Calculated properties

Crystal & Space group & Case & Theory & Computed Eg^dir [eV] & Median optical transition energy [eV] \\
\hline
B4BiAsSb2 & Amm2 & ε_biax = -1.6% in the (001) plane & B3PW91 & 1.692 & 6.050 \\